Simulation summary

r2SCAN with HSE06 band edges gives Li replacing Mg (Li_Mg) in MgMoO4·H2O (P-1, no. 2) (at the chemical potential limit most favorable to the defect) a formation energy in the +1 charge state with the Fermi level at the valence band maximum of 0.35 eV.